First-principles data

1. the insertion of CF2 into H3Si-SiH3: CCSD(T) at the basis limit ΔE‡ for insertion 59.94 kJ mol⁻¹, ΔE_r -191.73 kJ mol⁻¹
2. insertion of Al(CH3) into the H3Si–SiH2OH bond: CCSD(T) (Psi4, basis: cc-pV(T+d)Z) ΔE‡ for insertion 67.78 kJ mol⁻¹
3. the insertion of Al(OH) into H3C-SiH3: CCSD(T) (Psi4, basis: cc-pV(T+d)Z) ΔE‡ for insertion 179.67 kJ mol⁻¹
4. the insertion of SiH(SiH3) into H3Si-PH2: MP2 (PySCF, basis: jun-cc-pV(Q+d)Z) ΔE‡ for insertion -53.03 kJ mol⁻¹
5. insertion of AlF into the H3Si–OH bond: CCSD(T) at the basis limit ΔE‡ for insertion 50.83 kJ mol⁻¹, ΔE_r -113.44 kJ mol⁻¹
6. the insertion of SiHF into H3C-SiH3: CCSD(T) at the basis limit ΔE‡ for insertion 78.86 kJ mol⁻¹, ΔE_r -192.36 kJ mol⁻¹, ΔE_ST of the inserting species 167.30 kJ mol⁻¹
7. the insertion of AlBr into H3Si-GeH3: CCSD(T) at the basis limit ΔE‡ for insertion 108.71 kJ mol⁻¹, ΔE_r -76.79 kJ mol⁻¹
8. the insertion of AlH into H3C-SiH3: MP2 (PySCF, basis: jul-cc-pV(5+d)Z) ΔE‡ for insertion 122.17 kJ mol⁻¹
9. insertion of AlCl into the H3Si–SiH2OH bond: CCSD(T) at the basis limit ΔE‡ for insertion 96.13 kJ mol⁻¹, ΔE_r -61.36 kJ mol⁻¹, ΔE_ST of the inserting species 290.86 kJ mol⁻¹